Crystal	Space group	System	Method	Remark	Result	experimental value
Sc$_6$B$_8$NF	P3m1, no. 156	-	DFT (r2SCAN)	-	incompressibility 173 GPa	-
Tb2CdS4	Pnma	-	DFT (r2SCAN)	-	density 5.21 g/cm³; decomposition energy ΔE$_d$ (compound minus competing phases) 27 meV per atom	Tb2CdS4 (Th3P4 type, I-43d): density = 5.89 g/cm³ (calculated from lattice parameter)
LiGaSn	P6$_3$mc, no. 186	H in an interstitial position	DFT (r2SCAN)	in a cell of 18 atoms	binding energy of an extra hydrogen atom to the host lattice -1.01 eV; V(host + one H atom) − V(host) 12.7 Å3	-
BaIn2Te4	Cccm	start: r²SCAN	GW (G₀W₀@r²SCAN)	-	calculated bandgap energy 2.21 eV	-
Fe$_4$Ni$_5$Al$_{10}$	I4/m, no. 87	-	DFT (PBEsol)	-	incompressibility 171 GPa	-
KB$_4$CN$_3$	P6$_3$/mmc, no. 194	-	DFT (r2SCAN)	-	density 1.88 g/cm³; crystal binding energy relative to isolated atoms 6.27 eV per atom	-
CaTe	F$\bar{4}$3m, no. 216	-	DFT (r2SCAN)	-	density 3.14 g/cm³; crystal binding energy relative to isolated atoms 3.82 eV per atom	CaTe (B1, Fm-3m): density = 4.33 g/cm³; CaTe (Fm-3m): cohesive energy = 662 kJ/mol, or 3.43 eV per atom (heats of formation)
Zn$_{24}$S$_{23}$	Pm, no. 6	-	DFT (LDA)	-	volume 18.5 A^3/atom	-
SiC	Pm$\bar{3}$n, no. 223	-	r²SCAN+rVV10	-	heat of formation -0.04 eV per atom	SiC (phase not stated): formation enthalpy = -15 kcal/mol (298 K)
Y$_{12}$O$_{11}$(O$_2$)$_7$	P1, no. 1	-	r²SCAN+rVV10	-	incompressibility 150 GPa	-
CaRhPd$_6$	P6$_3$/mmc, no. 194	-	DFT (r2SCAN)	-	incompressibility 152 GPa	-
CsYSeS	P2$_1$/m, no. 11	-	DFT (r2SCAN)	-	density 4.48 g/cm³; decomposition energy ΔE$_d$ (compound minus competing phases) 3 meV per atom; crystal binding energy relative to isolated atoms 4.66 eV per atom	-